Relaxed structures from a DFT study of the step SiHMe3 → SiMe3* + H* on bare Ir(111)

They can include metastable forms, forms that only their symmetry keeps from distorting, and reference structures, such as a clean host or a free molecule. Many lattices were held, and may come from another functional. Learned potentials proposed many of the starting structures, and made any amorphous part.

A slab (3 C, 10 H, 64 Ir and 1 Si atoms), relaxed in r2SCAN+rVV10 with the first 32 atoms held:
78
Lattice="10.8437 0 0 -5.4218 9.3909 0 0 0 21" pbc="T T F"
Ir 0 1.565 4.75
Ir 2.711 1.565 4.75
Ir 5.422 1.565 4.75
Ir 8.133 1.565 4.75
Ir -1.356 3.913 4.75
Ir 1.356 3.913 4.75
Ir 4.066 3.913 4.75
Ir 6.777 3.913 4.75
Ir -2.711 6.261 4.75
Ir 0 6.261 4.75
Ir 2.711 6.261 4.75
Ir 5.422 6.261 4.75
Ir -4.066 8.608 4.75
Ir -1.356 8.608 4.75
Ir 1.356 8.608 4.75
Ir 4.066 8.608 4.75
Ir 1.356 0.783 6.964
Ir 4.066 0.783 6.964
Ir 6.777 0.783 6.964
Ir 9.488 0.783 6.964
Ir 0 3.13 6.964
Ir 2.711 3.13 6.964
Ir 5.422 3.13 6.964
Ir 8.133 3.13 6.964
Ir -1.356 5.478 6.964
Ir 1.356 5.478 6.964
Ir 4.066 5.478 6.964
Ir 6.777 5.478 6.964
Ir -2.711 7.826 6.964
Ir 0 7.826 6.964
Ir 2.711 7.826 6.964
Ir 5.422 7.826 6.964
Ir 0.006 0.003 9.153
Ir 4.07 2.344 9.154
Ir 6.785 2.344 9.153
Ir -1.344 2.352 9.165
Ir 1.357 2.352 9.166
Ir -2.697 4.692 9.155
Ir 0.006 4.701 9.17
Ir 2.707 4.692 9.154
Ir 5.427 4.694 9.154
Ir -4.055 7.039 9.16
Ir -1.342 7.035 9.163
Ir 1.352 7.034 9.162
Ir 4.065 7.038 9.16
Ir -2.702 9.384 9.161
Ir 0.006 9.383 9.151
Ir 2.713 9.384 9.159
Ir 2.732 1.555 11.341
Ir 5.427 1.568 11.335
Ir 8.123 1.554 11.343
Ir 4.075 3.91 11.337
Ir 6.774 3.908 11.335
Ir -2.717 6.261 11.338
Ir 2.725 6.259 11.338
Ir 5.423 6.259 11.339
Ir -4.066 8.606 11.34
Ir -1.356 8.614 11.337
Ir 1.365 8.613 11.335
Ir 4.072 8.605 11.339
Ir 0.006 1.523 11.368
Ir -1.391 3.928 11.362
Ir 1.396 3.922 11.364
Ir 0.005 6.281 11.469
H -0.008 3.102 12.358
Si -0.007 6.378 13.889
H -0.901 8.702 14.215
H 0.867 8.709 14.227
H -1.579 4.468 14.32
H 1.575 4.479 14.335
H -2.455 6.002 14.262
H 2.44 6.02 14.28
C -0.017 8.142 14.542
C -1.526 5.526 14.598
C 1.513 5.537 14.612
H -0.025 8.112 15.64
H -1.492 5.589 15.693
H 1.472 5.602 15.707

A slab (3 C, 10 H, 64 Ir and 1 Si atoms), relaxed in rev-vdW-DF2 with the first 32 atoms held:
78
Lattice="10.8437 0 0 -5.4218 9.3909 0 0 0 21" pbc="T T F"
Ir 0 1.565 4.75
Ir 2.711 1.565 4.75
Ir 5.422 1.565 4.75
Ir 8.133 1.565 4.75
Ir -1.356 3.913 4.75
Ir 1.356 3.913 4.75
Ir 4.066 3.913 4.75
Ir 6.777 3.913 4.75
Ir -2.711 6.261 4.75
Ir 0 6.261 4.75
Ir 2.711 6.261 4.75
Ir 5.422 6.261 4.75
Ir -4.066 8.608 4.75
Ir -1.356 8.608 4.75
Ir 1.356 8.608 4.75
Ir 4.066 8.608 4.75
Ir 1.356 0.783 6.964
Ir 4.066 0.783 6.964
Ir 6.777 0.783 6.964
Ir 9.488 0.783 6.964
Ir 0 3.13 6.964
Ir 2.711 3.13 6.964
Ir 5.422 3.13 6.964
Ir 8.133 3.13 6.964
Ir -1.356 5.478 6.964
Ir 1.356 5.478 6.964
Ir 4.066 5.478 6.964
Ir 6.777 5.478 6.964
Ir -2.711 7.826 6.964
Ir 0 7.826 6.964
Ir 2.711 7.826 6.964
Ir 5.422 7.826 6.964
Ir 0.005 0.003 9.17
Ir 4.069 2.345 9.169
Ir 6.784 2.345 9.168
Ir -1.345 2.351 9.18
Ir 1.357 2.351 9.18
Ir -2.698 4.692 9.171
Ir 0.005 4.702 9.186
Ir 2.707 4.692 9.17
Ir 5.426 4.694 9.169
Ir -4.057 7.04 9.174
Ir -1.343 7.036 9.178
Ir 1.351 7.035 9.178
Ir 4.066 7.039 9.174
Ir -2.703 9.385 9.175
Ir 0.005 9.385 9.167
Ir 2.713 9.385 9.173
Ir 0.004 1.527 11.397
Ir 2.729 1.556 11.37
Ir 5.426 1.568 11.364
Ir 8.122 1.556 11.372
Ir -1.39 3.928 11.39
Ir 1.392 3.923 11.391
Ir 4.074 3.911 11.366
Ir 6.772 3.909 11.365
Ir -2.719 6.262 11.366
Ir 2.723 6.26 11.366
Ir 5.422 6.26 11.369
Ir -4.067 8.606 11.369
Ir -1.357 8.615 11.365
Ir 1.363 8.614 11.364
Ir 4.07 8.606 11.369
Ir 0.003 6.281 11.496
H -0.005 3.1 12.418
Si -0.009 6.385 13.935
H -0.924 8.718 14.247
H -2.468 5.988 14.308
H 2.457 6.04 14.308
H 0.859 8.734 14.262
H -1.57 4.449 14.37
H 1.591 4.484 14.379
C -1.528 5.516 14.649
C -0.03 8.162 14.583
C 1.529 5.551 14.653
H -0.04 8.135 15.689
H -1.492 5.584 15.753
H 1.493 5.623 15.757

A slab (3 C, 10 H, 64 Ir and 1 Si atoms), relaxed in PBEsol with the first 32 atoms held:
78
Lattice="10.8437 0 0 -5.4218 9.3909 0 0 0 21" pbc="T T F"
Ir 0 1.565 4.75
Ir 2.711 1.565 4.75
Ir 5.422 1.565 4.75
Ir 8.133 1.565 4.75
Ir -1.356 3.913 4.75
Ir 1.356 3.913 4.75
Ir 4.066 3.913 4.75
Ir 6.777 3.913 4.75
Ir -2.711 6.261 4.75
Ir 0 6.261 4.75
Ir 2.711 6.261 4.75
Ir 5.422 6.261 4.75
Ir -4.066 8.608 4.75
Ir -1.356 8.608 4.75
Ir 1.356 8.608 4.75
Ir 4.066 8.608 4.75
Ir 1.356 0.783 6.964
Ir 4.066 0.783 6.964
Ir 6.777 0.783 6.964
Ir 9.488 0.783 6.964
Ir 0 3.13 6.964
Ir 2.711 3.13 6.964
Ir 5.422 3.13 6.964
Ir 8.133 3.13 6.964
Ir -1.356 5.478 6.964
Ir 1.356 5.478 6.964
Ir 4.066 5.478 6.964
Ir 6.777 5.478 6.964
Ir -2.711 7.826 6.964
Ir 0 7.826 6.964
Ir 2.711 7.826 6.964
Ir 5.422 7.826 6.964
Ir 0.005 0.002 9.139
Ir 4.07 2.345 9.14
Ir 6.784 2.344 9.139
Ir -2.699 4.692 9.142
Ir 2.708 4.692 9.141
Ir 5.426 4.693 9.14
Ir -4.055 7.04 9.145
Ir 4.065 7.039 9.145
Ir -2.702 9.384 9.146
Ir 0.005 9.384 9.139
Ir 2.713 9.384 9.145
Ir -1.345 2.352 9.15
Ir 1.358 2.351 9.151
Ir 0.006 4.7 9.157
Ir -1.344 7.036 9.151
Ir 1.353 7.035 9.15
Ir 0.005 1.526 11.339
Ir 2.731 1.555 11.314
Ir 5.427 1.568 11.309
Ir 8.123 1.555 11.315
Ir -1.39 3.926 11.337
Ir 1.394 3.92 11.338
Ir 4.075 3.91 11.31
Ir 6.774 3.909 11.309
Ir -2.72 6.26 11.314
Ir 2.725 6.259 11.314
Ir 5.423 6.26 11.313
Ir -4.067 8.606 11.313
Ir -1.357 8.616 11.314
Ir 1.365 8.615 11.312
Ir 4.072 8.606 11.312
Ir 0.004 6.28 11.419
H -0.006 3.104 12.339
Si -0.007 6.393 13.846
H -0.923 8.719 14.13
H 0.86 8.736 14.148
H -2.46 6 14.201
H 2.452 6.051 14.202
H -1.563 4.462 14.269
H 1.585 4.496 14.279
C -0.029 8.166 14.478
C -1.523 5.529 14.552
C 1.525 5.563 14.558
H -0.041 8.155 15.585
H -1.497 5.595 15.658
H 1.5 5.635 15.663
